1. CuHgInTe3 in C222: r²SCAN+rVV10 formation energy from the elements -0.3 eV per atom
2. La3MgAlS7 in P63: hybrid DFT (HSE06) formation energy from the elements -2.1 eV per atom
3. Rh2BiSb in P-6m2: DFT-PBEsol formation energy from the elements -0.3 eV per atom
4. Sc3Ni4Si4 in Immm: DFT (r2SCAN) formation energy from the elements -0.9 eV per atom
5. Ru2Ge3 in Pbcn: DFT (r2SCAN) formation energy from the elements -0.3 eV per atom
6. Sb2OF8 in P2/c: r²SCAN+rVV10 formation energy from the elements -2.3 eV per atom
7. ScTa(AsO4)2(SO4) in Cc: DFT (r2SCAN) formation energy from the elements -2.1 eV per atom
8. Mg3VO4 in P2/c: r²SCAN+U formation energy from the elements -2.8 eV per atom
9. Rh2TaGa in I4/mmm: DFT (r2SCAN) formation energy from the elements -0.7 eV per atom
10. CdSb2O6 in P-31m: DFT (r2SCAN) formation energy from the elements -1.5 eV per atom
11. Cu2CdIn2Se5 in Cm: DFT (r2SCAN) formation energy from the elements -0.6 eV per atom
12. ScTi8Nb8Sb7O48 in P1: r²SCANh formation energy from the elements -2.7 eV per atom
13. Mn3Pt7 in C2/m: DFT (r2SCAN) formation energy from the elements -0.5 eV per atom
14. Ca3Ga2S6 in R-3m: r²SCAN+rVV10 formation energy from the elements -1.7 eV per atom
15. MnZn5 in P-62m: DFT (r2SCAN) formation energy from the elements 0.0 eV per atom
16. Ca3Ga4O9 in Cmm2: DFT (r2SCAN) formation energy from the elements -2.6 eV per atom